Calculated properties

Formula  System  Theory  Remark  Result
amorphous WO3 with 4.1 OH per nm² (a model of tungsten's native oxide)  reaction O-H* + MoCl5 → O-MoCl4* + HCl at a full inhibitor layer of (dimethylamino)trimethylsilane (bound by SiMe3(NMe2) + H* → SiC3H9* + C2H7N; 2.7 per nm²), 1.46 nm² cell  optB88-vdW//r2SCAN+rVV10  not checked against measurements; a product has no bond to the surface, and might desorb; a surface atom is drawn up, over an unknown barrier; may be too low, as electrons probably enter the slab's coarsely sampled conduction band; one patch of a glass that a learned potential made  energy of the separated products relative to the separated reactants -0.29 eV
amorphous SiO2 with 4.1 OH per nm²  reaction Ru(C6H6)(chd) → Ru(C6H6)* + chd (Ru(C6H6)(chd) = (benzene)(1,3-cyclohexadiene)ruthenium) at a full inhibitor layer of bis(dimethylamino)dimethylsilane (bound by SiMe2(NMe2)2 + H* → SiC4H12N* + C2H7N; 2.1 per nm²), less one molecule per cell,, 1.45 nm² cell  ωB97M-V//r2SCAN+rVV10  not checked against measurements; one patch of a glass that a learned potential made; other bonds change too; the reference layer relaxed to a lower form; the slab has a lower form  energy of the separated products relative to the separated reactants 1.28 eV
non-crystalline ZrSiO4  reaction Zr-O + H2O → Zr-OH + H-O of one molecule with one Zr-O bond, one typical bond, r(Zr–O) = 1.99 Å, CN(attacked Zr) = 8 O, CN(leaving O) = 1 Si + 1 Zr, θ at O = 160° relative to the bond  rev-vdW-DF2 on r2SCAN+rVV10 geometries  the same calculation in r2SCAN+rVV10 missed its lab check on reaction energies; a learned potential made the glass; other bonds change too; the search is unsure in glasses with a metal; the attacked bond doesn't fully break  reaction energy ΔE referenced to the isolated molecule and the bare glass, negative if favorable 0.99 eV
H2* + Cl* → H* + HCl* on Ni2Si(100) (δ phase, Ni termination, cell axes b < a < c)  -  rev-vdW-DF2  not checked against measurements  ΔrE for separately adsorbed species 1.11 eV
pristine TiN(100)  reaction BuCCH → C6H9* + H* (by C-H scission, with the H going to the surface's N; BuCCH = 1-hexyne), surface cell area 1.16 nm²  optB88-vdW//r2SCAN+rVV10  not checked against measurements  reaction energy from the separated reactants to the adsorbed products -0.20 eV
H-terminated Si(100)-(2×1), one H per dimer atom  etch step (*Si)2Si(OH)2 + OH(g) → (*Si)Si(OH)3 + *Si• (OH• breaking the Si-Si back bond; once the site has reacted with 1 H2O), 1.18 nm² supercell  rev-vdW-DF2//r2SCAN+rVV10  not checked against measurements  reaction energy from the separated reactants to the product -2.60 eV; reaction energy from the separated reactants to the product, at the best site found -2.98 eV
the reaction MoOF* → MoF* + O* on Mo(110) precovered with 7.1 N per nm²  1.12 nm² cell  r2SCAN+rVV10//rev-vdW-DF2  this method puts whole depositions too far uphill; the layer rearranges into a higher form than its reference, and a lower one may exist  ΔrE for separately adsorbed species -0.59 eV
reaction (MeCp)* → cyclo[C(CH2)CHCHCHCH]* + H* on Rh(111)  -  rev-vdW-DF2  not checked against measurements  ΔrE for separately adsorbed species -0.42 eV
elementary step N2H4* + F* → NH2NH* + HF* on Ir(211)  -  rev-vdW-DF2  not checked against measurements  ΔrE for separately adsorbed species 0.32 eV
elementary step CH3CH* → CH3* + CH* on CoSi(100) with mixed Co/Si termination  -  optB88-vdW//rev-vdW-DF2  not checked against measurements  ΔrE for separately adsorbed species 0.12 eV
dissociation of adsorbed SiFI into SiF* and I* on Si-terminated NiSi2(111)  -  RPBE//rev-vdW-DF2  not checked against measurements  ΔrE for separately adsorbed species -0.10 eV
elementary step SiHN(CH3)2* → N(CH3)2* + SiH* on NiSi(111) with mixed Ni/Si termination  -  optB88-vdW//rev-vdW-DF2  not checked against measurements  ΔrE for separately adsorbed species -0.41 eV
amorphous HfO2 with 6.7 OH/nm²  reaction Si(nBu)(OH)3 → C4H11O3Si* + H* (by O-H scission; Si(nBu)(OH)3 = butyltrihydroxysilane), surface cell area 1.19 nm²  ωB97M-V//r2SCAN+rVV10  not checked against measurements; one patch of a glass that a learned potential made; other bonds change too; the product is barely a minimum  reaction energy from the separated reactants to the adsorbed products -1.67 eV
Ge(001)-(2×1) with no spectator adsorbates around the reaction site  reaction Cl* + H* → HCl(g) (recombinative desorption) at the two atoms of one dimer (Ge-Cl and Si-H), 2.56 nm² supercell  HSE06-D3(BJ)//r2SCAN+rVV10  not checked against measurements  ΔE_rxn (separated products) 2.23 eV; reaction energy, final state = products on the surface before desorption 1.97 eV; energy of desorption of the gaseous product 0.27 eV
otherwise H-terminated Ge(001)-(2×1)  reaction SiH2Cl* + H* → SiH2* + HCl(g) (elimination from an adsorbed fragment; the group's Cl leaves with the other site's H) at neighbouring atoms of two dimers in one row (Ge-SiH2Cl and Ge-H), 2.56 nm² supercell  HSE06-D3(BJ)//r2SCAN+rVV10  not checked against measurements  reaction energy to infinitely separated products (best site among those sampled) 1.89 eV
N(CH3)2(ads) → CH3NCH2(ads) + H(ads) on Al-terminated γ-TiAl(110)  -  optB88-vdW//rev-vdW-DF2  not checked against measurements  ΔrE for separately adsorbed species 0.16 eV
amorphous Al2O3 with 7.2 OH/nm²  reaction EtSH → SEt* + H* (by S-H scission; EtSH = ethanethiol), surface cell area 1.11 nm²  rev-vdW-DF2//r2SCAN+rVV10  not checked against measurements; one patch of a glass that a learned potential made; the slab has a lower form  reaction energy from the separated reactants to the adsorbed products -0.18 eV
elementary step CH2C(O)CHC(CH)O* + O* → CH2C(O)CHC(C)O* + OH* on Ru(0001)  -  RPBE//rev-vdW-DF2  not checked against measurements  ΔrE for separately adsorbed species 0.47 eV
dissociation of Sc(CH3CH(CH2)CH3)Br2* into ScBr2* and CH3CH(CH2)CH3* on Al/Sc-terminated Al3Sc(111)  -  r2SCAN+rVV10//rev-vdW-DF2  this method puts whole depositions too far uphill  ΔrE for separately adsorbed species 0.17 eV
amorphous Si36N22C28H54 (SiCN:H, [H] = 39 at.%)  reaction Si-N + HBr → Si-Br + H-N of one molecule with one Si-N bond, one site selected as typical, initial bond length 1.77 Å, attacked Si linked to 1 N and 3 C, leaving-group N to 3 Si at 113° and 119° to the bond being broken  PBE0-D3(BJ) on r2SCAN+rVV10 geometries  the same calculation in r2SCAN+rVV10 missed its lab check on reaction energies; the glass is a bond-switching model  reaction energy ΔE referenced to the isolated molecule and the bare glass, negative if favorable 0.70 eV
SiF2I2* dissociation into SiF2I* and I* on the Si-terminated C49-TiSi2(021) surface (a < c < b)  -  RPBE//rev-vdW-DF2  not checked against measurements; a pose with a barely broken bond is lower  ΔrE for separately adsorbed species -1.06 eV
fragmentation of adsorbed CH3C(C)C(CH2)CH2 into CH2CCH2 and CH3CC adspecies on Al-terminated RuAl(100)  -  rev-vdW-DF2  not checked against measurements  ΔrE for separately adsorbed species 0.56 eV
reaction Mo(C6H6)2* → Mo(cyclo[CCHCHCHCHCH])(C6H6)* + H* on Si-terminated Mo3Si(110)  -  optB88-vdW//rev-vdW-DF2  this method puts whole depositions too far uphill  ΔrE for separately adsorbed species -1.35 eV
fragmentation of adsorbed SiF3N(CH3)2 into N(CH3)2 and SiF3 adspecies on Si-terminated NbSi2(10-12)  -  RPBE//rev-vdW-DF2  not checked against measurements  ΔrE for separately adsorbed species -0.48 eV
elementary step Al(CH2CHCH2)(C2H5)* → Al(C2H5)* + CH2CHCH2* on NiAl(110) with mixed Al/Ni termination  -  optB88-vdW//rev-vdW-DF2  this method puts whole depositions too far uphill  ΔrE for separately adsorbed species 0.14 eV
bare Cu(111)  reaction Hf(NEtMe)4 → Hf(NEtMe)3* + NEtMe* (Hf(NEtMe)4 = tetrakis(ethylmethylamido)hafnium) at a full inhibitor layer of butanethiol (bound by BuSH → C4H9S* + ½ H2; 6.1 per nm²), 1.48 nm² cell  rev-vdW-DF2//r2SCAN+rVV10  not checked against measurements; a product has no bond to the surface, and might desorb; a surface atom is drawn up, over an unknown barrier; includes a rearrangement of the surface  reaction energy from the separated reactants to the adsorbed products 1.38 eV
splitting of adsorbed Ta(NH2)F5 into adsorbed Ta(NH)F5 and one hydrogen adatom on the nitrogen-terminated (10-11) plane of epsilon-phase TaN  -  r2SCAN+rVV10//rev-vdW-DF2  this method puts whole depositions too far uphill; a bond is so stretched that an adsorbate may be little more than its pieces  ΔrE for separately adsorbed species -1.33 eV
W (110), bare  reaction AlEt3 → C6H14Al* + H* (by C-H scission; AlEt3 = triethylaluminium), surface cell area 1.13 nm²  r2SCAN+rVV10  not checked against measurements  reaction energy from the separated reactants to the adsorbed products -3.30 eV
decomposition of chemisorbed or physisorbed HCO to surface-bound CH and O on Al/Rh-terminated RhAl(110)  -  optB88-vdW//rev-vdW-DF2  not checked against measurements  ΔrE for separately adsorbed species -0.29 eV
decomposition of chemisorbed or physisorbed CCHCHCHC to surface-bound CCHCHCC and H on Al/Co-terminated CoAl(110)  -  rev-vdW-DF2  not checked against measurements  ΔrE for separately adsorbed species 0.36 eV